{"formula": "Cu2TeI2Br4", "sg": "P-1", "xc": "r2SCAN+D3(BJ)", "avg. NN distance (I) [Å]": 2.483}
{"formula": "Al4S4IClBr2", "sg": "P1", "xc": "HSE06+D3", "avg. NN distance (I) [Å]": 2.459}
{"formula": "NiSe6IBr", "sg": "P1", "xc": "r2SCAN+rVV10", "avg. NN distance (I) [Å]": 2.500}